Computed values

Within DFT (PBE), rhombohedral I2 Ir1 La2 (R-3m) is found to have a total magnetic moment per atom of 0.00 μB per atom. SrRhO3 (Pm-3m) was studied in DFT (r2SCAN), where its mass density equals 6.46 g/cm3, its energy relative to the most stable decomposition products equals 89 meV atom⁻¹, its cohesive energy (E_coh) equals 4.92 eV atom⁻¹ and its N(E_F) equals 0.65 per eV per atom. orthorhombic Al1 B6 Lu2 (Pmma) was studied in DFT (PBE), where its incompressibility equals 181 GPa. cubic Sr2Si (Fm-3m) was studied in r2SCAN+rVV10, where its total magnetic moment per atom equals 0.00 μB per atom. Within DFT (r2SCAN), cubic In1 Li1 Lu1 Pt1 (F-43m) is found to have a formation energy per atom of -0.86 eV atom⁻¹. Within r2SCAN+U, orthorhombic Cr1 Mo1 O6 V1 (Pmn2_1) is found to have a formation energy per atom of -2.26 eV atom⁻¹. monoclinic Nb1 O6 V2 (Pc) was studied in r2SCAN+U, where its total magnetic moment per atom equals 0.33 μB per atom. Within DFT (PBE), LiCoGaH5 (P4/nmm) is found to have a mass density of 4.01 g/cm3, an energy relative to the most stable decomposition products of 68 meV atom⁻¹, a cohesive energy (E_coh) of 2.67 eV atom⁻¹ and a N(E_F) of 0.03 per eV per atom. Within DFT (r2SCAN), tetragonal Ni2 Pb1 Sc2 (P4/mbm) is found to have a formation energy per atom of -0.48 eV atom⁻¹. Within constrained RPA (on r2SCAN's bands without spin), orthorhombic Br2 F1 Ti1 (Immm) (bands: r2scan) is found to have an on-site Coulomb repulsion U in the frontier d bands from constrained RPA of 4.3 eV, a constrained-RPA Hund's rule coupling in the frontier d manifold of 0.45 eV, a frontier d-band interaction-to-bandwidth ratio U/W (cRPA) of 2.67 and a ratio of the intersite electron-transfer energy cost to the hopping-induced orbital broadening of 2.85. Within DFT (r2SCAN), orthorhombic Lu1 O4 Sb1 (Cmc2_1) is found to have an incompressibility of 142 GPa. tetragonal Co11 Si5 V4 (I4/m) was studied in DFT (r2SCAN), where its mass density equals 7.46 g/cm3, its energy relative to the most stable decomposition products equals -8 meV atom⁻¹, its cohesive energy (E_coh) equals 5.13 eV atom⁻¹ and its N(E_F) equals 0.41 per eV per atom.